Calculated properties

Fe1 Ga1 La6 O2 [Fm-3m]
functional: LDA+U
remark: not the ground state; doubtful: the cell and its end members may not have kept one structure
mixing energy relative to La3GaO and La3FeO in the Pm-3m structure: 20.35 meV atom⁻¹